HSE06 gives Mg1 Pb3 S2 Se1 Te1 in I4mm, no. 107 a calculated band gap Eg of 1.09 eV.
r²SCAN+D3(BJ) predicts that Al3 As1 In1 Sb3 in Amm2, no. 38 has a mean atomic volume of 28.7 Å3/atom.
LAK predicts that Au1 Cr1 Fe2 N1 in P4/mmm, no. 123 has a net magnetic moment μ of 1.92 μ_B/atom.
r2SCAN predicts that Ba5BiPO2 in Cm has an E_form of -1.88 eV atom⁻¹.
LDA predicts that C2 Hf1 Si1 in P6_3mc, no. 186 has a calculated band gap Eg of 0.92 eV.
PBEsol predicts that FeCo2Al in P4/mmm has a volumetric mass density of 7.497 g/cm³, a mean nearest-neighbor separation of 2.435 Å, an a-axis length of 3.942 Å, a unit-cell parameter c of 2.860 Å and a mean Al-site bond distance (CN = 14) of 2.597 Å.
PBEsol predicts that Br1 Cl5 Cs2 Pb1 in I4mm, no. 107 (remark: without LO-TO splitting) has a maximum zone-center phonon frequency (no LO-TO splitting) of 262 1/cm.
r²SCAN-L gives Co2PtCu2 in R-3m a N(E) within ~0.2 eV of EF of 0.828 states/eV per atom, a spin polarization P close to the Fermi level of -63.45 % and a largest atomic spin magnetic moment of 1.793 μB.
LDA gives As1 B4 N2 P1 in Cm, no. 8 (remark: doubtful: it includes the strain energy of another functional's geometry) an E_form of -0.20 eV atom⁻¹.
HSE06 predicts that Au6 Rb2 Si1 Sn1 in R3m, no. 160 (remark: doubtful: the gap is so narrow that the bands may be crossed or inverted) has a calculated Eg^dir of 0.195 eV.
r2SCAN predicts that Al2 Mo1 Ti3 in P-3m1, no. 164 (uniaxially strained by +0.75% along [0001]) has an E(ε) − E(0) of 0.575 meV per atom and a tension-positive uniaxial stress of 1.876 GPa.
HSE06 predicts that Nb2MoPt in P4/mmm has a calculated band gap Eg of 0.00 eV.
PBEsol gives Ge3 Se8 Sr2 in C2/m, no. 12 an E_form of -0.63 eV atom⁻¹.
r2SCAN gives A15 Ti3Ir in Pm-3n, no. 223 (+2.25% strain along the [110] axis, no transverse cell relaxation) (remark: doubtful: the cells may differ in a second way, such as a distortion that only some of them made, so their differences needn't come from the stated change) a N(E) within ~0.2 eV of EF of 1.228 states/eV per atom.
LDA gives C4 Cl3 Co1 O4 Si1 in R3, no. 146 (at 4.5 GPa) a calculated Eg^dir of 3.828 eV.
SevenNet-l3i5 (machine-learned potential) gives Co4 Mn3 Sn1 in P4/mmm, no. 123 an E_form of 0.01 eV atom⁻¹.